formula; symmetry; case; method; formation enthalpy [eV atom⁻¹]
AuLi8; I4/mmm; -; GGA-PBEsol; -0.16
Rh3La; P63/mmc; -; r²SCAN; -0.56
VTi15O24; P1; -; r2SCAN+U; -3.11
Ba2MgSi2O7; P-421m; -; HSE; -3.08
Hf16N; P-3m1; non-spin-polarized; r²SCAN; -0.25
Ag8Hg3Ge4MoTe8S8; P1; -; r2SCAN+rVV10; -0.13
inverse perovskite SnCa3O; -; -; r²SCAN; -1.81
HfPdCu2; Pmmn; -; r²SCAN; -0.40